{"formula": "LiNdTiO4", "sg": "P4/nmm", "xc": "r2SCAN", "remark": "may include the filling of a band", "voltage for the loosest Li atom [V]": 4.60, "binding energy of the loosest Li atom [eV]": 4.60}